[r2SCAN+rVV10] SrLa₂InO (space group P4/mmm, No. 123): zz component of the O electric-field-gradient tensor in its principal axis system = 0.78 ×10²¹ V/m², η of the EFG at O = 0.00, magnitude of e²qQ/h at the O site = 0.483 MHz, max. NQR freq. (O) = 0.145 MHz
[r²SCAN] α-BaZrF₆: zz component of the Ba electric-field-gradient tensor in its principal axis system = -6.98 ×10²¹ V/m², η of the EFG at Ba = 0.66, magnitude of e²qQ/h at the Ba site = 39.8 MHz, max. NQR freq. (Ba) = 21.3 MHz, zz component of the Zr electric-field-gradient tensor in its principal axis system = -8.11 ×10²¹ V/m², η of the EFG at Zr = 0.89
[r²SCAN] SrMg₄In₈ (space group I4/mmm, No. 139): zz component of the Sr electric-field-gradient tensor in its principal axis system = 1.45 ×10²¹ V/m², η of the EFG at Sr = 0.00, magnitude of e²qQ/h at the Sr site = 10.7 MHz, max. NQR freq. (Sr) = 1.78 MHz, zz component of the Mg electric-field-gradient tensor in its principal axis system = -0.27 ×10²¹ V/m², η of the EFG at Mg = 0.52
[r²SCAN] Ca₂FeIr₃Si₄ (space group P4̄m2, No. 115): zz component of the Ca electric-field-gradient tensor in its principal axis system = 1.15 ×10²¹ V/m², η of the EFG at Ca = 0.05, magnitude of e²qQ/h at the Ca site = 1.13 MHz, max. NQR freq. (Ca) = 0.243 MHz, zz component of the Fe electric-field-gradient tensor in its principal axis system = -3.12 ×10²¹ V/m², η of the EFG at Fe = 0.78
[r²SCAN] AgAu (space group I4₁/amd, No. 141): zz component of the Ag electric-field-gradient tensor in its principal axis system = 0.99 ×10²¹ V/m², η of the EFG at Ag = 0.00
[r2SCAN+rVV10] Ba₂SbCl (space group Pnma, No. 62): zz component of the Sb electric-field-gradient tensor in its principal axis system = -3.99 ×10²¹ V/m², η of the EFG at Sb = 0.78, magnitude of e²qQ/h at the Sb site = 52.3 MHz, max. NQR freq. (Sb) = 14.4 MHz, zz component of the Cl electric-field-gradient tensor in its principal axis system = -1.30 ×10²¹ V/m², η of the EFG at Cl = 0.52
[r²SCAN] NaAl(SeO₄)₂ (space group C2/m, No. 12): zz component of the Na electric-field-gradient tensor in its principal axis system = -0.89 ×10²¹ V/m², η of the EFG at Na = 0.73, magnitude of e²qQ/h at the Na site = 2.24 MHz, max. NQR freq. (Na) = 1.22 MHz, zz component of the Al electric-field-gradient tensor in its principal axis system = -0.94 ×10²¹ V/m², η of the EFG at Al = 0.55
[r2SCAN+U+rVV10] LiMnI₃ (space group C2/m, No. 12): zz component of the Li electric-field-gradient tensor in its principal axis system = 0.058 ×10²¹ V/m², η of the EFG at Li = 0.11, magnitude of e²qQ/h at the Li site = 0.056 MHz, max. NQR freq. (Li) = 0.028 MHz, zz component of the Mn electric-field-gradient tensor in its principal axis system = -1.06 ×10²¹ V/m², η of the EFG at Mn = 0.14
[r²SCAN] NaH3F4 (space group R-3c): zz component of the Na electric-field-gradient tensor in its principal axis system = 0.66 ×10²¹ V/m², η of the EFG at Na = 0.00, magnitude of e²qQ/h at the Na site = 1.65 MHz, max. NQR freq. (Na) = 0.827 MHz, zz component of the H electric-field-gradient tensor in its principal axis system = 2.12 ×10²¹ V/m², η of the EFG at H = 0.05
[r²SCAN] LiAuSe (space group Fddd, No. 70): zz component of the Li electric-field-gradient tensor in its principal axis system = -0.079 ×10²¹ V/m², η of the EFG at Li = 0.86, magnitude of e²qQ/h at the Li site = 0.077 MHz, max. NQR freq. (Li) = 0.043 MHz, zz component of the Se electric-field-gradient tensor in its principal axis system = -20.2 ×10²¹ V/m², η of the EFG at Se = 0.61
[r2SCAN+rVV10] CsLuZnTe₂Se (space group Cmcm, No. 63): zz component of the Cs electric-field-gradient tensor in its principal axis system = 6.43 ×10²¹ V/m², η of the EFG at Cs = 0.05, magnitude of e²qQ/h at the Cs site = 0.533 MHz, max. NQR freq. (Cs) = 0.114 MHz, zz component of the Lu electric-field-gradient tensor in its principal axis system = 7.19 ×10²¹ V/m², η of the EFG at Lu = 0.49
[r²SCAN] CaSnO3 (space group I4/mcm): zz component of the Ca electric-field-gradient tensor in its principal axis system = -4.41 ×10²¹ V/m², η of the EFG at Ca = 0.00, magnitude of e²qQ/h at the Ca site = 4.35 MHz, max. NQR freq. (Ca) = 0.933 MHz, zz component of the Sn electric-field-gradient tensor in its principal axis system = 0.72 ×10²¹ V/m², η of the EFG at Sn = 0.00
[r2SCAN+rVV10] CdZnMnTe₃ (space group Imm2, No. 44): zz component of the Mn electric-field-gradient tensor in its principal axis system = -0.27 ×10²¹ V/m², η of the EFG at Mn = 0.77, magnitude of e²qQ/h at the Mn site = 2.12 MHz, max. NQR freq. (Mn) = 0.583 MHz
[r2SCAN+U] CuCoP2O7 (space group P1): zz component of the Cu electric-field-gradient tensor in its principal axis system = -18.1 ×10²¹ V/m², η of the EFG at Cu = 0.49, magnitude of e²qQ/h at the Cu site = 96.2 MHz, max. NQR freq. (Cu) = 50.0 MHz, zz component of the Co electric-field-gradient tensor in its principal axis system = 8.68 ×10²¹ V/m², η of the EFG at Co = 0.86
[r²SCAN] Sc₄Hf₂Zr (space group Immm, No. 71): zz component of the Hf electric-field-gradient tensor in its principal axis system = -15.2 ×10²¹ V/m², η of the EFG at Hf = 0.41, magnitude of e²qQ/h at the Hf site = 1238 MHz, max. NQR freq. (Hf) = 261 MHz, zz component of the Zr electric-field-gradient tensor in its principal axis system = -5.89 ×10²¹ V/m², η of the EFG at Zr = 0.92
[r²SCAN] Gd₂IrAl₄Ge₂ (space group I4/mmm, No. 139): zz component of the Gd electric-field-gradient tensor in its principal axis system = 1.44 ×10²¹ V/m², η of the EFG at Gd = 0.31, magnitude of e²qQ/h at the Gd site = 44.3 MHz, max. NQR freq. (Gd) = 22.5 MHz, zz component of the Al electric-field-gradient tensor in its principal axis system = 4.45 ×10²¹ V/m², η of the EFG at Al = 0.90